With r2SCAN+rVV10, we obtain for BaAg2SiSe4 in I-42m a calculated minimum direct band gap of 1.436 eV.
With PBEsol+D3(BJ), we obtain for Zn7HgS6Se2 in P3m1, No. 156 a me* of 0.16 m_0.
With HSE06, we obtain for Ag3I2ClBr6 in C2/m, No. 12 a calculated minimum direct band gap of 1.380 eV.
Calculations on AlCu2AgTe4 in I-42m, No. 121 with MS-PBEl (remark: doubtful: it includes the strain energy of another functional's geometry) yield a formation energy of -0.18 eV atom⁻¹.